Computed values

We ran r2SCANh on CuZn23Mo7TcN32 in Cm and found that its volume per atom is 12.0 Å3/atom.
We ran DFT (r2SCAN) on Co5Ni3Pt7 in Cmmm and found that its volume per atom is 13.1 Å3/atom.
We ran DFT (r2SCAN) on Mn3O(SeO3)3 in C2/m and found that its crystal density is 4.20 g cm⁻³, its energy relative to competing phases is 35 meV per atom, its atomisation energy per atom is 4.25 eV atom⁻¹ and its Fermi-level density of states is 0.20 per eV per atom.
When LiBaCuSnS4 in I-4 is calculated with r2SCAN+rVV10, the net magnetization is 0.00 μB/atom.
We ran DFT (r2SCAN) on the (10-14) face of Ca4Zn2As2Te3 in P-3m1 and found that its specific surface energy is 0.44 J m⁻².
We ran DFT (r2SCAN) on calcium tetrafluoroberyllate (CaBeF4) in I4_1/amd and found that its bulk modulus B_0 is 81 GPa.
When the (11-2) face of NaLiNb2Te4 in C2/m is calculated with r2SCAN+rVV10, the specific surface energy is 0.55 J m⁻².
When Mn2Co2GeSi in P2_1/m is calculated with DFT (r2SCAN), the elastic shear modulus is 78 GPa and the Young's modulus is 203 GPa.
We ran r2SCAN+D4 on HfTe6 in Cmcm and found that its volume per atom is 35.2 Å3/atom.
When a He(i) center in YNb3O6 in P6_322 is calculated with DFT (r2SCAN) (remark: in a cell of 20 atoms), the binding energy of a single interstitial He atom is -0.44 eV and the V(host + one He atom) − V(host) is 2.1 Å3.
We ran DFT (r2SCAN) on Ba3SrHf4O12 in Im-3m (without spin polarization) and found that its formation energy per atom is -3.67 eV atom⁻¹.
We ran DFT (r2SCAN) on the (10-10) surface of Ru3Be in P63/mmc and found that its specific surface energy is 2.30 J m⁻².